[HSE06] LiCuS (P4/nmm): computed smallest direct gap = 3.17 eV
[r2SCAN+rVV10] orthorhombic CaPd3Cu2As3 (Cmcm), without spin polarization: computed bandgap = 0.00 eV
[DD-r2SCANH with spin-orbit coupling] BaLu2ZnO5 (Immm): computed bandgap = 4.84 eV
[PBE0] cubic ScAlF6 (Fm-3m): E_f = -3.98 eV atom⁻¹
[r2SCAN+U] rhombohedral MnTcCl6 (R-3): D_calc = 3.35 g/cm^3, energy above the convex hull of competing phases = 58 meV atom⁻¹
[r2SCAN] tetragonal KCoF3 (I4/mcm): D_calc = 3.88 g/cm^3, energy above the convex hull of competing phases = 18 meV atom⁻¹, E_coh per atom = 4.25 eV atom⁻¹; vs measured: KCoF3 (cubic perovskite, Pm-3m): density 3.821 g/cm³ (298 K, X-ray density)
[r2SCAN+rVV10] triclinic AuI2Br (P-1): D_calc = 6.37 g/cm^3, energy above the convex hull of competing phases = 6 meV atom⁻¹, E_coh per atom = 2.10 eV atom⁻¹
[DD-r2SCANH with spin-orbit coupling] SrCuSF (Cmcm): Eg^dir − Eg (DD-r2SCANH) = 0.00 eV
[HSE06] trigonal Mg2In2Se5 (P-3m1): computed bandgap = 1.45 eV
[r2SCAN+rVV10] rhombohedral RbMn2Zn2As3 (R-3m): largest atomic magnetic moment = 3.98 μ_B, magnetisation μ0M = 0.00 T, E(lowest non-FM order) − E(FM) = -276 meV per magnetic atom
[r2SCAN] tetragonal BaGa2Se4 (I422): D_calc = 4.81 g/cm^3, energy above the convex hull of competing phases = 9 meV atom⁻¹, E_coh per atom = 3.82 eV atom⁻¹; vs measured: BaGa2Se4 (SrAl2Se4 type, Cccm): density 4.78 g/cm³ (directly measured density)
[r2SCAN] orthorhombic Li2(ClO2)(ClO4) (Pmn2_1): net magnetic moment μ = 0.00 Bohr magnetons per atom
[HSE06] tetragonal Ag2BaSe2 (I4/mmm): computed bandgap = 1.60 eV
[HSE06] CsZnGaF6 (Imma): E_f = -2.79 eV atom⁻¹
[r2SCAN+rVV10] rhombohedral TeO3 (R-3): net magnetic moment μ = 0.00 Bohr magnetons per atom
[r2SCAN+rVV10] monoclinic Tl2AgVS4 (C2/c): mean atomic volume = 25.1 A^3/atom